DFT results

TASK on r2SCAN+rVV10 geometries run on ferroelectric o-phase (Pca21) HfO2 (001) layer between two grounded Ti-terminated TiN (111) contacts, 8 cation planes thick, rock-salt TiN strained to fit the film, abrupt single-domain model, polarization counted from cubic fluorite, with 1/2 O removed and 1/2 N added for each outermost cation at its top interface, polarized toward the top interface (remark: not checked against measurements; a band edge is near the Fermi level in r2SCAN+rVV10, so carriers may spill into the film; electrons in the film probably pin an interface's barrier) finished: Φ_n(top interface) − Φ_n(stoichiometric top interface) = -1.38 eV
RPBE on r2SCAN+rVV10 geometries run on a shorted capacitor of polar (Pca21) Hf0.5Zr0.5O2 (111) between Pt(111) electrodes, 6 cation planes thick, ordered alloy, fcc Pt strained to fit the film, abrupt single-domain model, polarization counted from cubic fluorite, with Al in place of all the outermost cations and 1/2 O removed for each outermost cation at its top interface, polarized away from the top interface (remark: not checked against measurements; an electrode reconstructed; an electrode reconstructed in the reference capacitor) finished: Φ_n(top interface) − Φ_n(stoichiometric top interface) = 0.01 eV